DFT results

## amorphous SiO2 with 4.1 OH/nm², reaction O-H* + Ru(EtCp)(dmpd) → O-Ru(EtCp)* + Hdmpd (Ru(EtCp)(dmpd) = (2,4-dimethylpentadienyl)(ethylcyclopentadienyl)ruthenium) at a full inhibitor layer of trimethoxy(propyl)silane (bound by Si(nPr)(OMe)3 + H* → SiC5H13O2* + CH4O; 2.8 per nm²), less one molecule per cell,, 1.45 nm² cell, gas at 10 Pa
transition-state theory on HSE06-D3(BJ)//r²SCAN+rVV10 results
remark: not checked against measurements; one patch of a glass that a learned potential made; the slab has a lower form; with estimated vibrations
Arrhenius activation energy E_a with the adsorbed state as initial state, T = 250 °C: 1.13 eV
base-10 logarithm of the unimolecular rate constant from the adsorbed state in s⁻¹ at 250 °C: 1.7
base-10 logarithm of the reverse rate coefficient in s⁻¹ at 250 °C: 12.8
Arrhenius activation energy for product desorption into the gas phase at 250 °C: 1.02 eV
250 °C desorption rate constant of the gaseous product, as log10(k/s⁻¹): 9.8
log10 of the fraction of impinging molecules that react at 250 °C: -12.3

## bare Ru(0001), reaction Hf(NMe2)4 → C8H23HfN4* + H* (by C-H scission; Hf(NMe2)4 = tetrakis(dimethylamido)hafnium) at a full inhibitor layer of butanal (bound by butanal → C4H7O* + ½ H2; 3.8 per nm²), 1.57 nm² cell, gas at 10 Pa
transition-state theory on optB88-vdW//r²SCAN+rVV10 results
remark: not checked against measurements; with estimated vibrations
Arrhenius activation energy E_a with the adsorbed state as initial state, T = 250 °C: 1.15 eV
base-10 logarithm of the unimolecular rate constant from the adsorbed state in s⁻¹ at 250 °C: -2.5
log10 of the fraction of impinging molecules that react at 250 °C: -13.6

## amorphous Al2O3 with 7.2 OH/nm², reaction O-H* + Ru(EtCp)2 → O-Ru(EtCp)* + EtCpH (Ru(EtCp)2 = bis(ethylcyclopentadienyl)ruthenium) at a full inhibitor layer of ethanol (bound by EtOH + OH* → C2H5O* + H2O; 5.4 per nm²), 1.11 nm² cell, gas at 10 Pa
transition-state theory on HSE06-D3(BJ)//r²SCAN+rVV10 results
remark: not checked against measurements; a higher saddle may lie on the way; from a constrained structure, not a true saddle; one patch of a glass that a learned potential made; the slab has a lower form; with estimated vibrations
Arrhenius activation energy E_a with the adsorbed state as initial state, T = 250 °C: 4.71 eV
base-10 logarithm of the unimolecular rate constant from the adsorbed state in s⁻¹ at 250 °C: -33.5
log10 of the fraction of impinging molecules that react at 250 °C: -45.7

## clean (110) facet of Mo, reaction SiMe3(NHSiMe3) → SiMe3* + NHSiMe3* (SiMe3(NHSiMe3) = hexamethyldisilazane), 1.12 nm² cell, gas at 10 Pa
transition-state theory on optB88-vdW//r²SCAN+rVV10 results
remark: r2SCAN+rVV10 missed its lab check on sticking probabilities; from a constrained structure, not a true saddle; with estimated vibrations
Arrhenius activation energy E_a with the adsorbed state as initial state, T = 250 °C: 0.18 eV
base-10 logarithm of the unimolecular rate constant from the adsorbed state in s⁻¹ at 250 °C: 11.8
base-10 logarithm of the reverse rate coefficient in s⁻¹ at 250 °C: -0.4
log10 of forward reaction events per site per second at 250 °C, disregarding the reverse reaction: 4.2

## clean (111) facet of Cu, reaction HexSH → C6H13S* + H* (by S-H scission; HexSH = hexanethiol), 0.88 nm² cell, gas at 10 Pa
transition-state theory on optB88-vdW//r²SCAN+rVV10 results
remark: r2SCAN+rVV10 missed its lab check on sticking probabilities; crowded by its periodic images
Arrhenius activation energy E_a with the adsorbed state as initial state, T = 250 °C: 0.43 eV
base-10 logarithm of the unimolecular rate constant from the adsorbed state in s⁻¹ at 250 °C: 9.2

## amorphous TiO2 with 4.1 OH/nm², reaction O-H* + MoCl5 → O-MoCl4* + HCl, 1.46 nm² cell, gas at 10 Pa
transition-state theory on rev-vdW-DF2//r²SCAN+rVV10 results
remark: this method missed its lab check on sticking probabilities; includes a surface proton's move; one patch of a glass that a learned potential made; with estimated vibrations
Arrhenius activation energy E_a with the adsorbed state as initial state, T = 250 °C: 0.50 eV
base-10 logarithm of the unimolecular rate constant from the adsorbed state in s⁻¹ at 250 °C: 7.9

## bare TiN(100), reaction TiCl4 → TiCl3* + Cl* at a full inhibitor layer of bis(dimethylamino)dimethylsilane (bound by SiMe2(NMe2)2 → SiC4H12N* + C2H6N*; 1.1 per nm²), less one molecule per cell,, 1.78 nm² cell, gas at 10 Pa
transition-state theory on r²SCAN+rVV10 results
remark: not checked against measurements; its electronic state is in doubt; with estimated vibrations
Arrhenius activation energy E_a with the adsorbed state as initial state, T = 250 °C: 1.23 eV
log10 of the first-order pre-exponential factor for reaction of the adsorbed species in s⁻¹ at 250 °C: 13.1
base-10 logarithm of the unimolecular rate constant from the adsorbed state in s⁻¹ at 250 °C: 1.3
base-10 logarithm of the reverse rate coefficient in s⁻¹ at 250 °C: 9.6
log10 of forward reaction events per site per second at 250 °C, disregarding the reverse reaction: 1.3

## 4H-SiC(0001), with one H on each top Si atom, reaction Si-H* + SiMe3(NMe2) → Si-SiMe3* + HNMe2 (SiMe3(NMe2) = (dimethylamino)trimethylsilane), 0.98 nm² cell, gas at 10 Pa
transition-state theory on optB88-vdW//r²SCAN+rVV10 results
remark: r2SCAN+rVV10 missed its lab check on sticking probabilities; on the hexagonally stacked one of this polytype's two terraces
Arrhenius activation energy E_a with the adsorbed state as initial state, T = 250 °C: 2.83 eV
base-10 logarithm of the unimolecular rate constant from the adsorbed state in s⁻¹ at 250 °C: -17.3
base-10 logarithm of the reverse rate coefficient in s⁻¹ at 250 °C: -6.7
log10 of the fraction of impinging molecules that react at 250 °C: -29.3

## bare Si(100) in the p(2×2) buckled-dimer reconstruction, reaction SiHCl3 → SiHCl2* + Cl*, 1.18 nm² cell, gas at 10 Pa
transition-state theory on rev-vdW-DF2//r²SCAN+rVV10 results
remark: this method missed its lab check on sticking probabilities; a lower path may exist
Arrhenius activation energy E_a with the adsorbed state as initial state, T = 250 °C: 0.19 eV
base-10 logarithm of the unimolecular rate constant from the adsorbed state in s⁻¹ at 250 °C: 10.0
base-10 logarithm of the reverse rate coefficient in s⁻¹ at 250 °C: -7.4
log10 of the fraction of impinging molecules that react at 250 °C: -2.7

## clean (111) facet of Pt, reaction [C5H6O2]H* + Hf(NMe2)4 → [C5H6O2]Hf(NMe2)3* + HNMe2 (Hf(NMe2)4 = tetrakis(dimethylamido)hafnium) at a full inhibitor layer of acetylacetone (enol) (bound by Hacac → C5H7O2* + ½ H2; 2.4 per nm²), 1.67 nm² cell, gas at 10 Pa
transition-state theory on rev-vdW-DF2//r²SCAN+rVV10 results
remark: not checked against measurements; with estimated vibrations
Arrhenius activation energy E_a with the adsorbed state as initial state, T = 250 °C: 0.14 eV
base-10 logarithm of the unimolecular rate constant from the adsorbed state in s⁻¹ at 250 °C: 11.7
base-10 logarithm of the reverse rate coefficient in s⁻¹ at 250 °C: -0.8
Arrhenius activation energy for product desorption into the gas phase at 250 °C: 0.66 eV
250 °C desorption rate constant of the gaseous product, as log10(k/s⁻¹): 11.2
log10 of the fraction of impinging molecules that react at 250 °C: -4.5

## amorphous Ta2O5 with 4.7 OH/nm², reaction C5H7O2* + H2 → Hacac + H* at a full inhibitor layer of acetylacetone (enol) (bound by Hacac + OH* → C5H7O2* + H2O; 3.1 per nm²), 1.27 nm² cell, gas at 10 Pa
transition-state theory on HSE06-D3(BJ)//r²SCAN+rVV10 results
remark: r2SCAN+rVV10 missed its lab check on layers' densities and losses; one patch of a glass that a learned potential made; the slab has a lower form
Arrhenius activation energy E_a with the adsorbed state as initial state, T = 250 °C: 1.09 eV
base-10 logarithm of the unimolecular rate constant from the adsorbed state in s⁻¹ at 250 °C: -0.2
base-10 logarithm of the reverse rate coefficient in s⁻¹ at 250 °C: 12.8
Arrhenius activation energy for product desorption into the gas phase at 250 °C: 0.99 eV
250 °C desorption rate constant of the gaseous product, as log10(k/s⁻¹): 9.6
log10 of the fraction of impinging molecules that react at 250 °C: -15.8

## clean (110) facet of W, reaction HfCp(NMe2)3 → C11H22HfN3* + H* (by C-H scission; HfCp(NMe2)3 = (cyclopentadienyl)tris(dimethylamido)hafnium) at a full inhibitor layer of 2,2,6,6-tetramethyl-3,5-heptanedione (enol) (bound by Hthd → C11H19O2* + ½ H2; 1.3 per nm²), 1.48 nm² cell, gas at 10 Pa
transition-state theory on r²SCAN+rVV10 results
remark: not checked against measurements; with estimated vibrations
Arrhenius activation energy E_a with the adsorbed state as initial state, T = 250 °C: 0.91 eV
log10 of the first-order pre-exponential factor for reaction of the adsorbed species in s⁻¹ at 250 °C: 8.2
base-10 logarithm of the unimolecular rate constant from the adsorbed state in s⁻¹ at 250 °C: -0.6
log10 of the fraction of impinging molecules that react at 250 °C: -13.2

## non-crystalline Si3N4 with 4.3 surface NH2 and 4.3 surface NH per square nanometer, reaction aniline → NHPh* + H* (by N-H scission, opening one of the surface's Si-N bonds), 1.16 nm² cell, gas at 10 Pa
transition-state theory on HSE06-D3(BJ)//r²SCAN+rVV10 results
remark: r2SCAN+rVV10 missed its lab check on sticking probabilities; its edge-sharing tetrahedra may be unusually reactive; one patch of a glass that a learned potential made; the adsorbed and transition states count from slightly different forms of the surface; the slab has a lower form
Arrhenius activation energy E_a with the adsorbed state as initial state, T = 250 °C: 1.48 eV
base-10 logarithm of the unimolecular rate constant from the adsorbed state in s⁻¹ at 250 °C: -2.4
log10 of forward reaction events per site per second at 250 °C, disregarding the reverse reaction: -6.7

## amorphous HfO2 with 6.7 OH per nm², reaction Ru(tmm)(CO)3 → Ru(tmm)(CO)2* + CO (Ru(tmm)(CO)3 = tricarbonyl(trimethylenemethane)ruthenium), 1.19 nm² cell, gas at 10 Pa
transition-state theory on HSE06-D3(BJ)//r²SCAN+rVV10 results
remark: r2SCAN+rVV10 missed its lab check on sticking probabilities; one patch of a glass that a learned potential made; with estimated vibrations
Arrhenius activation energy E_a with the adsorbed state as initial state, T = 250 °C: 1.76 eV
base-10 logarithm of the unimolecular rate constant from the adsorbed state in s⁻¹ at 250 °C: -4.3
base-10 logarithm of the reverse rate coefficient in s⁻¹ at 250 °C: 7.8
log10 of the fraction of impinging molecules that react at 250 °C: -12.1

## OH-terminated a-WO3 (4.1 OH/nm²) as a model for tungsten native oxide, reaction MoO2(acac)2 → MoO2(acac)* + acac* (MoO2(acac)2 = bis(acetylacetonato)dioxomolybdenum), 1.46 nm² cell, gas at 10 Pa
transition-state theory on rev-vdW-DF2//r²SCAN+rVV10 results
remark: this method missed its lab check on sticking probabilities; from a constrained structure, not a true saddle; one patch of a glass that a learned potential made; with estimated vibrations
Arrhenius activation energy E_a with the adsorbed state as initial state, T = 250 °C: 1.74 eV
base-10 logarithm of the unimolecular rate constant from the adsorbed state in s⁻¹ at 250 °C: -5.7
base-10 logarithm of the reverse rate coefficient in s⁻¹ at 250 °C: -7.6
log10 of the fraction of impinging molecules that react at 250 °C: -13.5

## hydroxylated m-ZrO2(-111) with 4.5 bridging OH/nm², reaction O-H* + MoO2Cl2 → O-MoO2Cl* + HCl at a full inhibitor layer of bis(dimethylamino)dimethylsilane (bound by SiMe2(NMe2)2 + H* → SiC4H12N* + C2H7N; 2.3 per nm²), 1.33 nm² cell, gas at 10 Pa
transition-state theory on rev-vdW-DF2//r²SCAN+rVV10 results
remark: not checked against measurements; an unconfirmed saddle; the reference layer relaxed to a lower form; with estimated vibrations
Arrhenius activation energy E_a with the adsorbed state as initial state, T = 400 °C: 1.99 eV
base-10 logarithm of the unimolecular rate constant from the adsorbed state in s⁻¹ at 400 °C: -3.9
log10 of the fraction of impinging molecules that react at 400 °C: -19.3